Simulation summary

detailed balance with unit sticking on r²SCAN+rVV10//rev-vdW-DF2 gives Ru(dmbd)(CO)3 adsorbed on Ru(10-15) (dmbd: 2,3-dimethylbutadiene) (remark: the same calculation in rev-vdW-DF2 missed its lab check on binding energies) a log₁₀ of the desorption rate coefficient in s⁻¹ at 200 °C of -29.8, a log₁₀ of the desorption rate coefficient in s⁻¹ at 300 °C of -21.0 and a log₁₀ of the desorption rate coefficient in s⁻¹ at 400 °C of -14.8.
detailed balance with unit sticking on r²SCAN+rVV10//rev-vdW-DF2 gives the IrI3 adsorbate on the Al/Ir-terminated IrAl(110) facet (remark: the same calculation in rev-vdW-DF2 missed its lab check on binding energies; some starts fell apart, so it may be short-lived) a log₁₀ of the desorption rate coefficient in s⁻¹ at 200 °C of -47.5, a log₁₀ of the desorption rate coefficient in s⁻¹ at 300 °C of -36.0 and a log₁₀ of the desorption rate coefficient in s⁻¹ at 400 °C of -27.9.
detailed balance with unit sticking on optB88-vdW//rev-vdW-DF2 predicts that atomic Zn adsorbate/Ir(111) system (remark: the same calculation in rev-vdW-DF2 missed its lab check on binding energies) has a log₁₀ of the desorption rate coefficient in s⁻¹ at 200 °C of -3.4, a log₁₀ of the desorption rate coefficient in s⁻¹ at 300 °C of -0.4 and a log₁₀ of the desorption rate coefficient in s⁻¹ at 400 °C of 1.7.
detailed balance with unit sticking on rev-vdW-DF2 predicts that cyclo[CH2CH2CH2CH2CH2]* on Mo(110) (remark: this method missed its lab check on binding energies) has a log₁₀ of the desorption rate coefficient in s⁻¹ at 200 °C of 10.1, a log₁₀ of the desorption rate coefficient in s⁻¹ at 300 °C of 11.1 and a log₁₀ of the desorption rate coefficient in s⁻¹ at 400 °C of 11.7.